Calculated properties

At the GGA-PBEsol level, a neutral selenium vacancy defect in Ag3F2Se (Immm) (30-atom host supercell) shows a mean outward shift of the defect site's first shell of neighbours of -0.548 Å and a largest shift of a host atom of 0.600 Å. At the GGA-PBEsol level, a neutral hafnium vacancy defect (site 3 of 3) in C3Ga2Hf5 (P-1) (30-atom host supercell) shows a mean outward shift of the defect site's first shell of neighbours of 0.136 Å and a largest shift of a host atom of 0.497 Å. At the r²SCAN level, a neutral As-on-Ge antisite in Y6Ge2As3Se (P-1) (36-atom cell) shows a mean outward shift of the defect site's first shell of neighbours of -0.007 Å and a largest shift of a host atom of 0.028 Å. According to r²SCAN, a neutral Cu vacancy in Pd3CuO6 (R3) (40-atom cell) has a mean outward shift of the defect site's first shell of neighbours of 0.056 Å and a largest shift of a host atom of 0.090 Å. According to r²SCAN, neutral antimony on the titanium site in Sb2TiV5 (P-4m2) (32-atom host supercell) has a mean outward shift of the defect site's first shell of neighbours of 0.041 Å and a largest shift of a host atom of 0.150 Å. At the r²SCAN level, a neutral yttrium vacancy defect in LaMg5Y2 (I4/mmm) (40-atom host supercell) shows a mean outward shift of the defect site's first shell of neighbours of -0.096 Å and a largest shift of a host atom of 0.378 Å. According to r²SCAN, a neutral cadmium vacancy defect (site 4 of 5) in Cd5Te6Zn (Pm) (24-atom host supercell) has a mean outward shift of the defect site's first shell of neighbours of -0.184 Å and a largest shift of a host atom of 0.225 Å. According to r²SCAN, a neutral Al vacancy (site 3 of 3) in Ca2YAl9 (R-3m) (48-atom cell) has a mean outward shift of the defect site's first shell of neighbours of -0.075 Å and a largest shift of a host atom of 0.281 Å.